Simulation summary

[r²SCAN+rVV10] trigonal Sr₂CaAs₂ (P-3m1): electron effective mass = 0.44 electron masses
[r²SCAN+rVV10] La5RhTe4 (I4/mmm): interband ε2 (0.5 eV) = 36, interband ε2 (0.75 eV) = 22, interband ε2 (1 eV) = 7.9, interband ε2 (1.25 eV) = 5.3, interband ε2 (1.5 eV) = 4.7, interband ε2 (2 eV) = 4.2
[r2SCAN] tetragonal Cu₁₂Al₃Ge (P4/mmm): volume = 12.1 Å³ per atom
[r2SCAN] orthorhombic Ni₅Al (Cmmm): volume = 10.8 Å³ per atom
[r²SCAN+rVV10] EuZrSb2 (R-3m): sizes of spin moments (with spin-orbit coupling, Eu) = 6.73 μB
[r2SCAN] monoclinic LaRhAu₂ (C2/c): mean Bader basin volume (La) = 20.7 Å³, mean Bader basin volume (Rh) = 18.6 Å³, mean Bader basin volume (Au) = 22.6 Å³
[HSE06] monoclinic Nd₂CuGe₂O₈ (Cm) (remark: 4f moments left out): sizes of the largest moments within atomic spheres (Cu) = 0.72 μB
[r2SCAN] ZrNiPt2 (I4/mmm): wavelength (dip in reflectance) = 660 nm, reflectance (dip in reflectance) = 48 %
[r2SCAN] trigonal Th₂PaS₃ (P-3m1): formation energy = -1.93 eV per atom
[r²SCAN+SOC] triclinic BaAlSi₅O₂N₇ (P1): valence spin splitting = 0.00 meV, conduction spin splitting = 0.00 meV, conduction spin splitting coefficient α = 0.06 eV Å
[r2SCAN] Co5Al6 (Immm): nearest neighbours (Co–Al) = 2.43 Å
[r2SCAN] orthorhombic ordered CoSb₀.₅As₀.₅ (Pmmn): states at the Fermi level per eV per atom of its element (Co 3d) = 0.70, states at the Fermi level per eV per atom of its element (Sb 5s) = 0.038, states at the Fermi level per eV per atom of its element (Sb 5p) = 0.22, states at the Fermi level per eV per atom of its element (As 4s) = 0.017, states at the Fermi level per eV per atom of its element (As 4p) = 0.24